## CaLa3AlS7 (P63, no. 173)
DFT-HSE06 results
net magnetization: 0.00 μB per atom

## FeSe (I4/mmm, no. 139)
r2SCAN+rVV10 results
net magnetization: 0.00 μB per atom

## TaIrTe4 (P2/m)
r2SCAN+rVV10 results
net magnetization: 0.00 μB per atom

## TiSe5 (Cmcm)
vdW-DF3-opt2 results
net magnetization: 0.00 μB per atom